Relaxed structures from a DFT study of the gas-phase ligand exchange ZrF4 + Al(N(CH3)2)3 → Zr(N(CH3)2)F3 + Al(N(CH3)2)2F

They can include metastable forms and fragments. Learned potentials proposed many of the starting structures.

An intermediate (1 Al, 6 C, 4 F, 18 H, 3 N and 1 Zr atoms, singlet), relaxed in ωB97X-D3(BJ):
33
pbc="F F F"
Zr 0.272 -1.433 -2.129
F 1.74 -0.973 -0.477
F -1.445 -1.276 -2.963
F 0.582 -3.328 -1.995
F 1.532 -0.89 -3.479
Al 0.436 -0.001 0.284
C 0.637 0.247 3.104
H 1.614 0.365 3.612
H -0.136 0.669 3.775
H 0.442 -0.834 3.014
N 0.622 0.884 1.801
C 0.871 2.31 1.871
H 0.118 2.824 2.501
H 0.826 2.765 0.869
H 1.867 2.54 2.297
C -1.043 1.581 -1.7
H -1.132 1.732 -2.789
H -1.942 1.049 -1.369
H -1.035 2.576 -1.218
N 0.175 0.828 -1.38
C 1.344 1.588 -1.865
H 2.277 1.059 -1.631
H 1.382 2.59 -1.403
H 1.298 1.715 -2.959
C -0.283 -2.696 0.773
H -0.722 -3.598 0.318
H 0.809 -2.813 0.755
H -0.616 -2.646 1.826
N -0.693 -1.485 0.036
C -2.153 -1.359 0.116
H -2.645 -2.249 -0.312
H -2.488 -1.254 1.164
H -2.511 -0.489 -0.446
